{"compound": "CaF2-type PtGa2", "method": "PBEsol", "electrons' mean free path at 300 K [nm]": 7.913}
{"compound": "rock-salt lanthanum monotelluride", "space_group": "Fm-3m, no. 225", "system": "P = 3 GPa", "method": "PBEsol", "electrons' mean free path at 300 K [nm]": 6.730}
{"compound": "rock-salt hafnium mononitride", "system": "P = 20 GPa", "method": "PBEsol", "electrons' mean free path at 300 K [nm]": 7.527}